{"compound": "normal-density SiO2 continuous random network generated by bond switching", "system": "reaction Si-O + HBr → Si-Br + H-O of one molecule with one Si-O bond, transition state for one 1.62 Å Si–O bond chosen for a low TS energy, attacked Si bonded to 4 O, leaving O bonded to 2 Si with a bond angle of 122°", "method": "r2SCAN+rVV10", "remark": "the glass is a bond-switching model; the attacked bond doesn't fully break", "leaving-group distance d(Si–O_lg) at the attacked Si [Å]": 1.73, "Si–Br distance (attacked atom to the molecule's Br) [Å]": 2.84, "Br–H distance (Br from the molecule, H the transferred atom) [Å]": 1.78, "interatomic distance between the departing O and the migrating H [Å]": 1.12}
{"compound": "SiOₓ glass (x = 1.75, simulated as Si40O70)", "system": "reaction Si-O + HCl → Si-Cl + H-O of one molecule with one Si-O bond, at one 1.65 Å bond picked for a low transition state, with the attacked Si bonded to 3 O and 1 Si, and the leaving O to 2 Si at an angle of 135° to the bond, in the product", "method": "r2SCAN+rVV10", "remark": "the glass is a bond-switching model", "leaving-group distance d(Si–O_lg) at the attacked Si [Å]": 3.10, "Si–Cl distance (attacked atom to the molecule's Cl) [Å]": 2.06, "Cl–H distance (Cl from the molecule, H the transferred atom) [Å]": 3.22, "interatomic distance between the departing O and the migrating H [Å]": 0.97}